Sr2ScO3F (P4/nmm)
functional: GW (G₀W₀@r2SCAN)
calculated smallest direct gap: 5.514 eV

CaCuAs (P4/nmm)
functional: LDA
density of states within about 0.2 eV of the Fermi level: 0.097 states/eV per atom

CaPb2Te3 (Immm), +1% uniaxial strain along [010]
functional: BLYP
mean electron effective mass: 0.17 electron masses

Fe2Pt2Ni3 (Cmmm)
functional: MACE-MPA-0 (machine-learned potential)
remark: without LO-TO splitting
highest zone-center phonon frequency: 276 cm⁻¹

Ta4SnC2As (P-6m2), +2.4% biaxial strain in the (0001) plane
functional: CHGNet 0.3.0 (machine-learned potential)
volume: 15 Å³ per atom

Sc2IrAgAl4 (Amm2), -1% biaxial strain in the (010) plane
functional: TM
density of states within about 0.2 eV of the Fermi level: 0.450 states/eV per atom

Sc3As2Te (P-3m1)
functional: PBEsol
lowest optical phonon at the zone centre (negative if imaginary): 104.7 cm⁻¹

Zr4Rh4SbAs3 (P-43m), -2.25% uniaxial strain along [001]
functional: PET-OMAD-S (machine-learned potential)
energy relative to the unstrained cell: 3.960 meV/atom
uniaxial stress, positive in tension: -3.122 GPa

In3Al2P4As (R3m)
functional: SevenNet-0 (machine-learned potential)
shear modulus (Hill average): 24.66 GPa
Young's modulus (Hill average): 65.11 GPa
elastic constant C11: 102.3 GPa
elastic constant C12: 45.64 GPa
elastic constant C13: 38.30 GPa
elastic constant C33: 95.37 GPa

Sn2GeC (I-42d)
functional: r2SCAN
density: 6.196 g/cm³
mean distance to the nearest neighbour: 2.331 Å
lattice constant a: 5.621 Å
lattice constant c: 10.93 Å
mean distance from the C site to its 4 nearest neighbours: 2.236 Å

InGa4P4Sb (Imm2)
functional: PET-MAD-S 1.6+D3(BJ) (machine-learned potential)
formation energy: -0.4 eV per atom

IrPd2Ge4 (P-1), +1% uniaxial strain along [001]
functional: r2SCAN
lattice constant a: 3.270 Å
lattice constant b: 6.414 Å
lattice constant c: 6.387 Å
density: 9.870 g/cm³
mean distance to the nearest neighbour: 2.511 Å
shortest distance from Ge to its first shell of neighbours: 2.495 Å

Sc2Rh4Ag2B (I4/mmm), on the lattice of Sc2Rh4Cu2B
functional: LDA
density of states within about 0.2 eV of the Fermi level: 0.320 states/eV per atom

LuOBr (Pmmn)
functional: r2SCAN+D3(BJ)
bulk modulus: 34 GPa

NiGe (Pm-3m)
functional: PBEsol
bulk modulus: 154 GPa

InGa3Tl4Se8 (P3m1), -0.5% biaxial strain in the (0001) plane
functional: r2SCAN+D3(BJ)
calculated smallest direct gap: 0.222 eV